Computed values

Compound; Symmetry; Case; experiment; Functional; Remark; Result
Mg4ZnO5; Immm; on the lattice of Mg4CdO5; -; DFT-LDA; -; effective mass of electrons 0.32 mₑ
rhombohedral Cl₆Li₂Re; R-3, no. 148; -; -; DFT-LDA; "not the ground state; doubtful"; effective mass of electrons 1.88 mₑ
trigonal Al₂As₃In₄Sb₃; P3m1, no. 156; -; -; GGA-PBEsol; -; formation enthalpy -0.15 eV per atom
In3Na5O4; Pmm2; -; -; r2SCAN meta-GGA; -; V/N 17.8 Å³/atom
alpha-GeTe; -; -; highest zone-centre phonon = 122 cm⁻¹ (rhombohedral, A1 mode, Raman); r2SCAN meta-GGA; without LO-TO splitting; top zone-centre optical mode 156 cm-1
Nb6As5P; C2; -; -; GGA-PBEsol; -; minimum optical phonon frequency ω_min at the Γ point (imaginary modes negative) 117.9 cm-1
AlTaO4; Cmc21; at 5 GPa; -; r2SCAN meta-GGA; -; calculated smallest valence-to-conduction band gap at the same k-point 3.514 eV
trigonal Au₂PdSn₃; P-3m1, no. 164; -; -; MACE-MPA-0 (machine-learned potential); -; "G_VRH 19.46 GPa; E_Hill 53.96 GPa; second-order elastic constant C11 99.43 GPa; second-order elastic constant C12 76.14 GPa; second-order elastic constant C13 56.81 GPa; second-order elastic constant C33 136.7 GPa"